Cl on Si's site in RuSi in Pm-3m was studied in DFT-PBEsol (remark: not checked against measurements), where its formation energy above that of the most favorable Cl site, at the Ru-rich extreme where the formation energy of a native defect falls to zero equals 0.00 eV, its formation energy above that of the most favorable Cl site, at the Si-rich extreme where the formation energy of a native defect falls to zero equals 1.16 eV and its E_f − E_f,min for Cl sites at mid-range chemical potentials equals 0.00 eV.
A Cl substitutional on Al in Os<sub>2</sub>Al<sub>3</sub> in I4/mmm, #139 (the 4e Al site) was studied in DFT (r2SCAN) (remark: not checked against measurements), where its formation energy above that of the most favorable Cl site, at the Os-rich extreme where the formation energy of a native defect falls to zero equals 0.00 eV, its formation energy above that of the most favorable Cl site, at the Al-rich extreme where the formation energy of a native defect falls to zero equals 0.95 eV and its E_f − E_f,min for Cl sites at mid-range chemical potentials equals 0.00 eV.
Chlorine displaced off-center from the molybdenum lattice site in MoSi2 in I4/mmm was studied in DFT-PBEsol (remark: not checked against measurements), where its formation energy above that of the most favorable Cl site, at the Mo-rich extreme where the formation energy of a native defect falls to zero equals 6.26 eV, its formation energy above that of the most favorable Cl site, at the Si-rich extreme where the formation energy of a native defect falls to zero equals 0.00 eV and its E_f − E_f,min for Cl sites at mid-range chemical potentials equals 1.95 eV.
Within DFT-PBEsol, chlorine displaced off-center from the platinum lattice site in AlPt in P213 (remark: not checked against measurements) is found to have a formation energy above that of the most favorable Cl site, at the Pt-rich extreme where the formation energy of a native defect falls to zero of 1.03 eV, a formation energy above that of the most favorable Cl site, at the Al-rich extreme where the formation energy of a native defect falls to zero of 0.00 eV and an E_f − E_f,min for Cl sites at mid-range chemical potentials of 0.00 eV.
Within RPBE, Cl on Ni's site in NiAl in Pm-3m (remark: not checked against measurements) is found to have a formation energy above that of the most favorable Cl site, at the Ni-rich extreme where the formation energy of a native defect falls to zero of 0.66 eV, a formation energy above that of the most favorable Cl site, at the Al-rich extreme where the formation energy of a native defect falls to zero of 0.00 eV and an E_f − E_f,min for Cl sites at mid-range chemical potentials of 0.00 eV.
Within DFT (r2SCAN), chlorine displaced off-center from the titanium lattice site in Ti5Si3 in P63/mcm (the 4d Ti site) (remark: not checked against measurements) is found to have a formation energy above that of the most favorable Cl site, at the Ti-rich extreme where the formation energy of a native defect falls to zero of 6.10 eV, a formation energy above that of the most favorable Cl site, at the Si-rich extreme where the formation energy of a native defect falls to zero of 4.53 eV and an E_f − E_f,min for Cl sites at mid-range chemical potentials of 5.32 eV.
Interstitial Cl (Cl_i) in AlIr in Pm-3m was studied in DFT-PBEsol (remark: not checked against measurements; may not be converged with the cell's size), where its formation energy above that of the most favorable Cl site, at the Ir-rich extreme where the formation energy of a native defect falls to zero equals 4.09 eV, its formation energy above that of the most favorable Cl site, at the Al-rich extreme where the formation energy of a native defect falls to zero equals 4.26 eV and its E_f − E_f,min for Cl sites at mid-range chemical potentials equals 4.18 eV.
Chlorine displaced off-center from the vanadium lattice site in VSi2 in P6222 was studied in DFT-PBEsol (remark: not checked against measurements), where its formation energy above that of the most favorable Cl site, at the V-rich extreme where the formation energy of a native defect falls to zero equals 4.20 eV, its formation energy above that of the most favorable Cl site, at the Si-rich extreme where the formation energy of a native defect falls to zero equals 0.00 eV and its E_f − E_f,min for Cl sites at mid-range chemical potentials equals 1.55 eV.
Interstitial Cl (Cl_i) in Hf2Si in I4/mcm was studied in DFT (r2SCAN) (remark: not checked against measurements), where its formation energy above that of the most favorable Cl site, at the Hf-rich extreme where the formation energy of a native defect falls to zero equals 4.48 eV, its formation energy above that of the most favorable Cl site, at the Si-rich extreme where the formation energy of a native defect falls to zero equals 1.07 eV and its E_f − E_f,min for Cl sites at mid-range chemical potentials equals 2.27 eV.
Within DFT-PBEsol, a Cl substitutional on Al in Al<sub>3</sub>Ni in Pnma, #62 (the 4c Al site) (remark: not checked against measurements) is found to have a formation energy above that of the most favorable Cl site, at the Al-rich extreme where the formation energy of a native defect falls to zero of 0.75 eV, a formation energy above that of the most favorable Cl site, at the Ni-rich extreme where the formation energy of a native defect falls to zero of 0.00 eV and an E_f − E_f,min for Cl sites at mid-range chemical potentials of 0.00 eV.
Interstitial Cl in ScAl in Pm-3m was studied in RPBE (remark: not checked against measurements), where its formation energy above that of the most favorable Cl site, at the Sc-rich extreme where the formation energy of a native defect falls to zero equals 1.53 eV, its formation energy above that of the most favorable Cl site, at the Al-rich extreme where the formation energy of a native defect falls to zero equals 0.84 eV and its E_f − E_f,min for Cl sites at mid-range chemical potentials equals 1.11 eV.
Within DFT-PBEsol, a Cl substitutional on Al in Ni<sub>5</sub>Al<sub>3</sub> in Cmmm, #65 (the 2b Al site, with the a axis shorter than b) (remark: not checked against measurements) is found to have a formation energy above that of the most favorable Cl site, at the Ni-rich extreme where the formation energy of a native defect falls to zero of 0.00 eV, a formation energy above that of the most favorable Cl site, at the Al-rich extreme where the formation energy of a native defect falls to zero of 0.37 eV and an E_f − E_f,min for Cl sites at mid-range chemical potentials of 0.00 eV.
Within DFT (r2SCAN), interstitial Cl (Cl_i) in AlZr in Cmcm (remark: not checked against measurements) is found to have a formation energy above that of the most favorable Cl site, at the Zr-rich extreme where the formation energy of a native defect falls to zero of 1.40 eV, a formation energy above that of the most favorable Cl site, at the Al-rich extreme where the formation energy of a native defect falls to zero of 0.06 eV and an E_f − E_f,min for Cl sites at mid-range chemical potentials of 0.73 eV.
Cl on Ag's site in Ag in Fm-3m was studied in DFT-PBEsol (remark: not checked against measurements), where its site energy of Cl relative to its most favourable site, E_f − E_f,min equals 0.00 eV.
Chlorine displaced off-center from the copper lattice site in AlCu in C2/m (the 4i Cu site whose nearest neighbor is Al at 2.38 Å, cell with β = 125°) was studied in DFT-PBEsol (remark: not checked against measurements; a host atom left its site as it relaxed), where its formation energy above that of the most favorable Cl site, at the Cu-rich extreme where the formation energy of a native defect falls to zero equals 0.17 eV, its formation energy above that of the most favorable Cl site, at the Al-rich extreme where the formation energy of a native defect falls to zero equals 0.00 eV and its E_f − E_f,min for Cl sites at mid-range chemical potentials equals 0.00 eV.
Within RPBE, interstitial Cl (Cl_i) in CaSi in Cmcm (remark: not checked against measurements) is found to have a formation energy above that of the most favorable Cl site, at the Ca-rich extreme where the formation energy of a native defect falls to zero of 2.20 eV, a formation energy above that of the most favorable Cl site, at the Si-rich extreme where the formation energy of a native defect falls to zero of 0.69 eV and an E_f − E_f,min for Cl sites at mid-range chemical potentials of 1.09 eV.
Chlorine displaced off-center from the vanadium lattice site in VAl3 in I4/mmm (D022 structure) was studied in DFT-PBEsol (remark: not checked against measurements), where its formation energy above that of the most favorable Cl site, at the Al-rich extreme where the formation energy of a native defect falls to zero equals 0.00 eV, its formation energy above that of the most favorable Cl site, at the V-rich extreme where the formation energy of a native defect falls to zero equals 0.70 eV and its E_f − E_f,min for Cl sites at mid-range chemical potentials equals 0.00 eV.
Interstitial Cl (Cl_i) in CaAl2 in Fd-3m was studied in DFT (r2SCAN) (remark: not checked against measurements), where its formation energy above that of the most favorable Cl site, at the Al-rich extreme where the formation energy of a native defect falls to zero equals 1.34 eV, its formation energy above that of the most favorable Cl site, at the Ca-rich extreme where the formation energy of a native defect falls to zero equals 1.75 eV and its E_f − E_f,min for Cl sites at mid-range chemical potentials equals 1.18 eV.
Within RPBE, interstitial Cl (Cl_i) in ScAl2 in Fd-3m (remark: not checked against measurements) is found to have a formation energy above that of the most favorable Cl site, at the Al-rich extreme where the formation energy of a native defect falls to zero of 1.67 eV, a formation energy above that of the most favorable Cl site, at the Sc-rich extreme where the formation energy of a native defect falls to zero of 1.42 eV and an E_f − E_f,min for Cl sites at mid-range chemical potentials of 0.96 eV.
Within DFT (r2SCAN), chlorine displaced off-center from the silicon lattice site in LaSi2 in I41/amd (remark: not checked against measurements) is found to have a formation energy above that of the most favorable Cl site, at the La-rich extreme where the formation energy of a native defect falls to zero of 0.00 eV, a formation energy above that of the most favorable Cl site, at the Si-rich extreme where the formation energy of a native defect falls to zero of 1.10 eV and an E_f − E_f,min for Cl sites at mid-range chemical potentials of 0.00 eV.
Within RPBE, Cl on Al's site in Al3Zr in I4/mmm (the 4e Al site, D023 structure) (remark: not checked against measurements) is found to have a formation energy above that of the most favorable Cl site, at the Al-rich extreme where the formation energy of a native defect falls to zero of 2.04 eV, a formation energy above that of the most favorable Cl site, at the Zr-rich extreme where the formation energy of a native defect falls to zero of 0.00 eV and an E_f − E_f,min for Cl sites at mid-range chemical potentials of 0.41 eV.
Within DFT (r2SCAN), Si-site Cl (ClSi) in Mo5Si3 in I4/mcm (the 4a Si site) (remark: not checked against measurements) is found to have a formation energy above that of the most favorable Cl site, at the Mo-rich extreme where the formation energy of a native defect falls to zero of 0.87 eV, a formation energy above that of the most favorable Cl site, at the Si-rich extreme where the formation energy of a native defect falls to zero of 2.49 eV and an E_f − E_f,min for Cl sites at mid-range chemical potentials of 1.08 eV.
Interstitial Cl in HfAl in Cmcm was studied in DFT-PBEsol (remark: not checked against measurements), where its formation energy above that of the most favorable Cl site, at the Hf-rich extreme where the formation energy of a native defect falls to zero equals 1.27 eV, its formation energy above that of the most favorable Cl site, at the Al-rich extreme where the formation energy of a native defect falls to zero equals 0.11 eV and its E_f − E_f,min for Cl sites at mid-range chemical potentials equals 0.69 eV.
A Cl substitutional on Al in Al<sub>8</sub>Mo<sub>3</sub> in C2/m, #12 (the 4i Al site whose nearest neighbor is Al at 2.65 Å, cell with β = 101°) was studied in DFT (r2SCAN) (remark: not checked against measurements), where its formation energy above that of the most favorable Cl site, at the Al-rich extreme where the formation energy of a native defect falls to zero equals 3.18 eV, its formation energy above that of the most favorable Cl site, at the Mo-rich extreme where the formation energy of a native defect falls to zero equals 0.66 eV and its E_f − E_f,min for Cl sites at mid-range chemical potentials equals 1.28 eV.